Calculated properties

* copper, +1.8% shear strain between [001] and [110]: GGA-PBEsol λ 0.120, 300 K electron mean free path 40.87 nm; vs experimental value: unstrained Cu (Fm-3m): electron–phonon coupling constant = 0.13 (average over Fermi surface)